Crystal; Space group; Functional; Mass density [g cm⁻³]; Average nearest-neighbor distance [Å]; Unit-cell edge length a [Å]; observed
AlCu; Fd-3m, No. 227; PBE; 5.453; 2.691; 7.612; AlCu (η, C2/m): density 5.31 g/cm³